According to ωB97M-V//r2SCAN+rVV10, the etch step (*Si)3SiH + NH3(g) → (*Si)2SiH(NH2) + *SiH (NH3 breaking the Si-Si back bond) on Si(111), with one H on each top Si atom (1.15 nm² cell) (remark: not checked against measurements) has an adsorption energy before reaction (negative if bound) of -0.14 eV, a ΔE from the separated reactants to the product of 0.52 eV and a reaction energy from the separated reactants to the product, at the best site found of 0.47 eV.
At the HSE06-D3(BJ)//r2SCAN+rVV10 level, the reaction O-H* + SiH2(NEt2)2 → O-SiH(NEt2)2* + H2 (first ligand exchange) on SiO2 (amorphous, OH coverage 4.1 nm⁻²) (simulation box cross-sectional area: 1.45 nm2) (remark: not checked against measurements; one patch of a glass that a learned potential made) shows a reactant adsorption energy (negative if bound) of -1.28 eV, a final-state energy with the by-product desorbed, referenced to the isolated reactants of -1.96 eV, a ΔE_rxn (separated reactants → separated products, best site found) of -2.00 eV, a reaction energy from isolated reactants to adsorbed products (before desorption) of -2.03 eV and a ΔE for desorption of the volatile product of 0.08 eV.